DFT results

- HfTiN2 [P4/mmm]: DFT (LDA) θD from elastic constants 653.2 K
- CdZn5S5Se [P3m1]: DFT-PBE θD from elastic constants 304.6 K
- ordered ZnSe0.5Te0.5 [P3m1]: AM05 θD from elastic constants 235.8 K
- InGa2P3 [P3m1]: DFT-PBEsol θD from elastic constants 372.7 K
- GaBAs2 [P-4m2]: DFT (r2SCAN) θD from elastic constants 466.0 K
- Zn2Mn2N [Cmmm]: PET-OMat-S (machine-learned potential) (remark: doubtful: it relaxed to a cell whose proportions differ from the given one's by over 8%) θD from elastic constants 343.2 K
- rock salt gallium(III) arsenide [Fm-3m]: PET-OMat-S (machine-learned potential) θD from elastic constants 218.5 K; vs lab value: GaAs (zincblende, F-43m): Debye temperature = 340 K
- B6Sb [R-3m]: DFT-PBEsol θD from elastic constants 848.9 K
- rock-salt VN [Fm-3m]: DFT-PBEsol (remark: doubtful: two programs disagree under PBEsol) θD from elastic constants 849.9 K; vs lab value: Debye temperature = 420 K (B1, calorimetric, computed per mole of metal atoms, not per mole of all atoms, low-temperature specific heat)
- ordered Cd0.5Zn0.5Se [P3m1]: PBEsol+D3 θD from elastic constants 198.7 K
- Li2SbVO6 [R-3]: DFT-PBEsol θD from elastic constants 702.0 K
- ordered Sn0.125Si0.875C [Pm]: PET-OMAD-S+D3(BJ) (machine-learned potential) θD from elastic constants 927.6 K